Q: What does G0W0 with spin-orbit coupling give for orthorhombic bismuth tungstate (Aea2, no. 41)?
A: The calculated band gap is 3.62 eV.